formula & space group & theory & result \\
\hline
LiMgPdSn & F$\bar{4}$3m, No. 216 & PBEsol & density 6.41 g/cm³; states at Fermi level 0.27 per eV per atom \\
calcium thiocyanate & C2/c, No. 15 & HSE06 & calculated band gap 4.6 eV \\